Simulation summary

- Zr4N (Cmce), dilute Tc solute: DFT-r2SCAN heat of solution of Tc 1.30 eV, heat of solution of Tc at saturation 2.27 eV, change of volume by one atom of Tc -9.4 Å³
- Ti4AlC3 (P63/mmc), dilute Tc solute: DFT-r2SCAN heat of solution of Tc -0.09 eV, heat of solution of Tc at saturation 1.00 eV, change of volume by one atom of Tc -4.4 Å³